First-principles data

[r2SCAN+rVV10] P-62m Pd2Si(10-10) on P-4m2 InGaSb2(100) [zincblende (110)]: shortest interfacial contact distance = 2.61 angstrom, interface dipole barrier = 0.687 eV
[r2SCAN+rVV10 with HSE06 band edges] tungsten diselenide (0001) (P6_3/mmc) covered by magnesium titanate (0001) (R-3): hole barrier from MgTiO3 into WSe2 = -1.49 eV, electron barrier from WSe2 into MgTiO3 = 2.37 eV
[r2SCAN+rVV10] film of potassium magnesium hydride (110) (Pm-3m) on silicon(110) (Fd-3m), lattice match 2: work per unit area to separate the interface into two free surfaces = 1.70 J/m², shortest interfacial contact distance = 1.51 angstrom, interface dipole barrier = -2.12 eV
[r2SCAN+rVV10] film of zirconium monosulfide (001) (P4/nmm) on tantalum monoboride (010) (Cmcm): shortest interfacial contact distance = 2.37 angstrom
[r2SCAN+rVV10] Fm-3m RbI(110) on Pnma Sr3GeO(100): work per unit area to separate the interface into two free surfaces = 0.488 J/m², shortest interfacial contact distance = 3.56 angstrom, interface dipole barrier = -0.692 eV
[r2SCAN+rVV10 with HSE06 band edges] ZrMo2(110) (Fd-3m) on an indium phosphide (110) (F-43m) substrate (remark: this method failed a lab check: a barrier's change between two metals on one substrate): n-type barrier height = 0.402 eV, p-type barrier height = 0.980 eV
[r2SCAN+rVV10] P6/mmm HfB2(10-11) on C2/c Bi2Se3O10(110): shortest interfacial contact distance = 1.42 angstrom, interface dipole barrier = -0.332 eV
[r2SCAN+rVV10 with HSE06 band edges] LiZn(100) (Fd-3m) on a titanium dioxide (100) (P4_2/mnm) substrate (remark: this method failed a lab check: a barrier's change between two metals on one substrate): n-type barrier height = 0.468 eV, p-type barrier height = 2.91 eV
[HSE06 with r2SCAN's spin-orbit shift] vertical indium monoselenide/tin diselenide heterostructure of monolayers: computed bandgap of SnSe2 = 1.45 eV, computed bandgap of InSe = 2.39 eV
[HSE06 with spin–orbit coupling] In0.75Ga0.25As/Al0.3125Ga0.6875Sb on In0.75Ga0.25As(001): electron barrier from In0.75Ga0.25As into Al0.3125Ga0.6875Sb = 1.16 eV, hole barrier from In0.75Ga0.25As into Al0.3125Ga0.6875Sb = -0.630 eV, computed bandgap of In0.75Ga0.25As = 0.423 eV, computed bandgap of Al0.3125Ga0.6875Sb = 0.955 eV
[r2SCAN] In3 Zr1 in I4/mmm, #139: formation enthalpy = -0.34 eV per atom
[r2SCAN+rVV10] Fm-3m Pt(111) on P-62m Pt2Ge(11-21): work per unit area to separate the interface into two free surfaces = 3.56 J/m², shortest interfacial contact distance = 2.40 angstrom, contact potential difference (CPD) = 0.541 eV
[r2SCAN+rVV10 with HSE06 band edges] sodium yttrium sulfide (10-14) (R-3m) covered by zinc phosphide (001) (P4_2/nmc): hole barrier from Zn3P2 into NaYS2 = 2.57 eV, electron barrier from NaYS2 into Zn3P2 = 0.559 eV
[r2SCAN+rVV10] film of platinum(111) (Fm-3m) on nickel(110) (Fm-3m), lattice match 3: work per unit area to separate the interface into two free surfaces = 4.46 J/m², shortest interfacial contact distance = 2.44 angstrom, contact potential difference (CPD) = 1.50 eV
[r2SCAN+rVV10] film of LaRh(010) (Cmcm) on titanium nitride (100) (Fm-3m): work per unit area to separate the interface into two free surfaces = 1.08 J/m², shortest interfacial contact distance = 2.68 angstrom, contact potential difference (CPD) = 0.0211 eV
[r2SCAN+rVV10 with HSE06 band edges] vertical bismuth oxychloride/tin selenide heterostructure of monolayers (remark: unreliable, as it has next to no gap; this method failed a lab check: barrier for holes): hole barrier from SnSe into BiOCl = 3.47 eV